First-principles data

crystal; space group; system; theory; remark; result; measured
Pd₂Ni₂GeSi₃; No. 6; (010) biaxial strain, ε = +1.5%; TPSS; -; density of states within about 0.2 eV of the Fermi level 0.291 states/eV per atom; -
B2 LuAu; No. 221; +3% (001) biaxial strain, out-of-plane dimension fixed; LAK; -; "density of states within about 0.2 eV of the Fermi level 0.490 states/eV per atom; mean Fermi velocity 7.593 10⁵ m/s; mean in-plane stress, positive in tension 4.271 GPa"; -
PbCd4Te5; C2/m; -; r2SCAN; -; density of states within about 0.2 eV of the Fermi level 0.051 states/eV per atom; -
CeS; Fm-3m; -; PBE; doubtful; density of states within about 0.2 eV of the Fermi level 2.135 states/eV per atom; -
Ca3Au3SbPAs; P-6; -; LDA; doubtful; density of states within about 0.2 eV of the Fermi level 0.061 states/eV per atom; -
manganese gallium nitride (Mn₃GaN); No. 221; -; LAK; -; "density of states within about 0.2 eV of the Fermi level 0.382 states/eV per atom; spin polarisation near the Fermi level -63.26 %; largest spin moment on one atom 3.805 μB"; ordered moment 2.34 μB (cubic, for Mn, 4.2 K)
MnHgSSe; No. 156; at a pressure of 2 GPa; RPBE; doubtful; "density of states within about 0.2 eV of the Fermi level 0.057 states/eV per atom; spin polarisation near the Fermi level 10.31 %"; -
L12 Ni₃Fe; -; -; AM05; -; "density of states within about 0.2 eV of the Fermi level 0.758 states/eV per atom; mean Fermi velocity 2.858 10⁵ m/s; spin polarisation near the Fermi level -58.70 %; shear modulus (Hill average) 109.3 GPa; Young's modulus (Hill average) 281.8 GPa; elastic constant C11 312.9 GPa"; C11 246 GPa (298 K)
chromium aluminum tin carbide (Cr₄AlSnC₂); No. 187; (0001) biaxial strain, ε = -2.4%; PBEsol; -; "density of states within about 0.2 eV of the Fermi level 0.900 states/eV per atom; spin polarisation near the Fermi level -4.72 %; largest spin moment on one atom 0.385 μB; energy relative to the unstrained cell 16.39 meV/atom; mean in-plane stress, positive in tension -9.803 GPa"; -
AlW₂ intermetallic; No. 69; -; r2SCAN; -; "density of states within about 0.2 eV of the Fermi level 0.489 states/eV per atom; mean Fermi velocity 5.995 10⁵ m/s"; -
Hf3TiN4; Pm-3m; +1.5% biaxial strain in the (001) plane; SCAN; -; density of states within about 0.2 eV of the Fermi level 0.382 states/eV per atom; -
NbWIr6; P-6m2; -1% uniaxial strain along [0001]; WC; -; density of states within about 0.2 eV of the Fermi level 0.433 states/eV per atom; -